DD-RSH-CAM gives substitutional magnesium on the yttrium site in Y<sub>2</sub>OS<sub>2</sub> (P2<sub>1</sub>/c, no. 14) (4e site (0.08, 0.14, 0.32)) (remark: further charges may be stable) a (0/-) defect level above the top of the valence band of 0.52 eV and a (0/-) defect level below the bottom of the conduction band of 3.53 eV.